Calculations on a C atom (bonded to 3 H and C; 2.2 Å above the adsorbate-free surface's top heavy atom) of intact adsorbed iPrOH on dehydrated a-SiO2 (strained, exposed Si sites, 1.4 free OH nm⁻²) (coverage = 0.69/nm2) with r2SCAN+rVV10 (remark: one small patch, and a learned potential made the glass; the surface is metastable, as it has a lower form; at best metastable, as a reacted form is lower) yield a d(C–H) of 1.09 Å and a bond length d(C-C) of 1.51 Å.
With r2SCAN, we obtain for a Zn atom (bonded to 4 O; 2.52 Å from the defect) (the higher in coupling of 2 such) at interstitial H (charge -1; as a hydroxyl; nearest metals Zn at 2.5 Å, Zn at 2.5 Å, In at 2.5 Å, Zn at 2.6 Å and Zn at 2.8 Å) in amorphous In-Zn oxide (In:Zn = 1:2) (remark: such values missed their lab check; a learned potential made the glass; metals trap two of the electrons, and in HSE06 such forms are almost never as stable as charge +1; the sign means little, as η is near 1) a ⁶⁷Zn quadrupolar coupling constant C_Q of 13.2 MHz and an asymmetry parameter of the nuclear quadrupole interaction of 0.92.
With ωB97M-V//ωB97X-D3(BJ), we obtain for the gas-phase dissociative electron attachment e⁻ + B(SiMe3)Cl2 → B(SiMe3)Cl + Cl⁻ (remark: not checked against measurements) an Eth (thermochemical, 0 K) of 1.59 eV.
Calculations on dicarbonyl(methylcyclopentadienyl)(nitrosyl)molybdenum adsorbed on a full inhibitor layer of bis(dimethylamino)dimethylsilane (bound by SiMe2(NMe2)2 + H* → SiC4H12N* + C2H7N; 1.8 per nm²) on non-crystalline Al2O3 with 7.2 surface OH groups per square nanometer (simulation cell cross-section 1.11 nm²) with transition-state theory on optB88-vdW//r2SCAN+rVV10 (remark: not checked against measurements; one patch of a glass that a learned potential made; the slab has a lower form; with estimated vibrations) yield an activation energy of non-dissociative desorption at 250 °C (Arrhenius) of 0.72 eV, a base-10 logarithm of the rate constant for desorption of the intact molecule in s⁻¹ at 150 °C of 9.2, a base-10 logarithm of the rate constant for desorption of the intact molecule in s⁻¹ at 250 °C of 10.9 and a base-10 logarithm of the rate constant for desorption of the intact molecule in s⁻¹ at 350 °C of 12.0.